First-principles data

With r²SCAN, we obtain for an H atom (neighbours Ga at 1.80 Å (which has 4 O), Zn at 1.80 Å (4 O), Zn at 1.97 Å (4 O); nearest O at 2.39 and 2.40 Å) at interstitial H (charge -1; as H on metal; nearest metals Ga at 1.8 Å, Zn at 1.8 Å, Zn at 2.0 Å, Ga at 2.7 Å and In at 3.5 Å) in a-InGaZnO4 obtained at a quenching rate of 270 K ps⁻¹ (remark: such values missed their lab check, which had only other elements; a learned potential made the glass; usually not the lowest form at this charge) a quadrupolar coupling C_Q(²H) of 0.046 MHz and a quadrupolar asymmetry parameter ηQ of 0.57.
With r²SCAN, we obtain for an H atom (neighbours In at 1.78 Å (which has 6 O), In at 2.06 Å (5 O); nearest O at 2.39 and 2.47 Å) at interstitial H (charge -1; as H on metal; nearest metals In at 1.8 Å, In at 2.1 Å, Zn at 2.3 Å, In at 3.2 Å and In at 3.3 Å) in a-In–Ga–Zn–O with cation ratio In:Ga:Zn = 5:1:3 (remark: such values missed their lab check, which had only other elements; a learned potential made the glass; usually not the lowest form at this charge; includes a lasting rearrangement of the glass) a quadrupolar coupling C_Q(²H) of 0.071 MHz and a quadrupolar asymmetry parameter ηQ of 0.18.
With LAK on r²SCAN geometries, we obtain for an H atom (of a hydroxyl; nearest O at 0.992 and 1.74 Å; its O has Ga at 2.06 Å (which has 5 O), Zn at 2.09 Å (5 O), Zn at 2.10 Å (4 O)) at interstitial H (charge -1; as a hydroxyl; nearest metals Zn at 2.5 Å, Ga at 2.5 Å, In at 2.8 Å, Zn at 2.8 Å and In at 3.0 Å) in a-In–Ga–Zn–O with cation ratio In:Ga:Zn = 2:2:1 (remark: such values missed their lab check, which had only other elements; a learned potential made the glass; metals trap two of the electrons, and in HSE06 such forms are almost never as stable as charge +1) a quadrupolar coupling C_Q(²H) of 0.216 MHz and a quadrupolar asymmetry parameter ηQ of 0.05.
With HSE06 on r²SCAN geometries, we obtain for an H atom (neighbours Ga at 1.53 Å (which has 3 O); nearest O at 2.43 and 2.61 Å) at interstitial H (charge -1; as H on metal; nearest metals Ga at 1.5 Å, Ga at 2.5 Å, In at 2.5 Å, Ga at 3.0 Å and Ga at 3.2 Å) in amorphous In-Ga-O with In:Ga = 1:5 (remark: such values missed their lab check, which had only other elements; a learned potential made the glass; usually not the lowest form at this charge; includes a lasting rearrangement of the glass) a quadrupolar coupling C_Q(²H) of 0.085 MHz and a quadrupolar asymmetry parameter ηQ of 0.05.
With r²SCAN, we obtain for an H atom (neighbours Ga at 1.57 Å (which has 3 O), Zn at 1.75 Å (4 O); nearest O at 2.31 and 2.47 Å) at an O vacancy holding one H (charge -1; as H on metal; the missing O was bonded to 1 Ga and 3 Zn; nearest metals Zn at 1.4 Å, Zn at 1.4 Å, Zn at 1.6 Å, Zn at 3.4 Å and Zn at 3.4 Å) in a-In–Ga–Zn–O with cation ratio In:Ga:Zn = 1:3:6 (remark: such values missed their lab check, which had only other elements; a learned potential made the glass; metals trap two of the electrons, and in HSE06 such forms are almost never as stable as charge +1) a quadrupolar coupling C_Q(²H) of 0.096 MHz and a quadrupolar asymmetry parameter ηQ of 0.15.
Calculations on an H atom (of a hydroxyl; nearest O at 0.977 and 1.93 Å; its O has Zn at 1.99 Å (which has 4 O), Zn at 2.00 Å (4 O), Zn at 2.08 Å (4 O)) at interstitial H (charge +1; as a hydroxyl; nearest metals Zn at 2.5 Å, Zn at 2.5 Å, Zn at 2.5 Å, Zn at 2.6 Å and Zn at 2.7 Å) in amorphous In-Zn oxide (In:Zn = 1:5) with r²SCAN (remark: such values missed their lab check, which had only other elements; a learned potential made the glass) yield a quadrupolar coupling C_Q(²H) of 0.256 MHz and a quadrupolar asymmetry parameter ηQ of 0.02.
Calculations on an H atom (of a hydroxyl; nearest O at 0.971 and 2.02 Å; its O has Ga at 1.92 Å (which has 5 O), Zn at 2.07 Å (5 O)) at interstitial H (charge -1; as a hydroxyl; nearest metals Ga at 2.4 Å, Zn at 2.5 Å, Zn at 2.5 Å, In at 2.6 Å and Ga at 2.8 Å) in a-In–Ga–Zn–O with cation ratio In:Ga:Zn = 1:2:1 with r²SCAN (remark: such values missed their lab check, which had only other elements; a learned potential made the glass; metals trap two of the electrons, and in HSE06 such forms are almost never as stable as charge +1) yield a quadrupolar coupling C_Q(²H) of 0.273 MHz and a quadrupolar asymmetry parameter ηQ of 0.08.
Calculations on an H atom (neighbours In at 1.71 Å (which has 3 O), In at 2.25 Å (5 O), In at 2.45 Å (5 O); nearest O at 2.37 and 2.60 Å) at an O vacancy holding one H (charge +1; as H on metal; the missing O was bonded to 4 In; nearest metals In at 1.9 Å, In at 2.3 Å, In at 2.3 Å, In at 2.4 Å and In at 3.8 Å) in amorphous In-Ga-Zn oxide (In:Ga:Zn = 5:1:6) with r²SCAN (remark: such values missed their lab check, which had only other elements; a learned potential made the glass) yield a quadrupolar coupling C_Q(²H) of 0.064 MHz and a quadrupolar asymmetry parameter ηQ of 0.16.
Calculations on an H atom (neighbours Zn at 1.72 Å (which has 3 O), In at 1.90 Å (4 O); nearest O at 2.67 and 2.91 Å) at an O vacancy holding one H (charge +1; as H on metal; the missing O was bonded to 1 In and 2 Ga; nearest metals Zn at 2.0 Å, In at 2.3 Å, Ga at 2.7 Å, Ga at 3.1 Å and Ga at 3.4 Å) in amorphous In-Ga-Zn oxide (In:Ga:Zn = 1:4:1) with HSE06 on r²SCAN geometries (remark: such values missed their lab check, which had only other elements; a learned potential made the glass; includes a lasting rearrangement of the glass) yield a quadrupolar coupling C_Q(²H) of 0.053 MHz and a quadrupolar asymmetry parameter ηQ of 0.46.
With HSE06 on r²SCAN geometries, we obtain for an H atom (neighbours Ga at 1.62 Å (which has 4 O), Zn at 1.69 Å (2 O); nearest O at 2.42 and 2.52 Å) at an O vacancy holding two H (charge 0; as two H on metals; the missing O was bonded to 1 Ga and 3 Zn; nearest metals Zn at 1.6 Å, Ga at 1.9 Å, Zn at 1.9 Å, Zn at 3.0 Å and Zn at 3.2 Å) in amorphous Ga-Zn-O with Ga:Zn = 1:2 (remark: such values missed their lab check, which had only other elements; a learned potential made the glass) a quadrupolar coupling C_Q(²H) of 0.103 MHz and a quadrupolar asymmetry parameter ηQ of 0.10.
Calculations on an H atom (of a hydroxyl; nearest O at 1.017 and 1.61 Å; its O has Ga at 1.96 Å (which has 4 O), Zn at 1.99 Å (4 O), Zn at 2.14 Å (4 O)) at interstitial H (charge -1; as a hydroxyl; nearest metals Ga at 2.4 Å, Zn at 2.5 Å, Zn at 2.5 Å, Zn at 2.7 Å and Ga at 2.7 Å) in a-In–Ga–Zn–O with cation ratio In:Ga:Zn = 1:3:2 with LAK on r²SCAN geometries (remark: such values missed their lab check, which had only other elements; a learned potential made the glass; metals trap two of the electrons, and in HSE06 such forms are almost never as stable as charge +1; includes a lasting rearrangement of the glass) yield a quadrupolar coupling C_Q(²H) of 0.152 MHz and a quadrupolar asymmetry parameter ηQ of 0.04.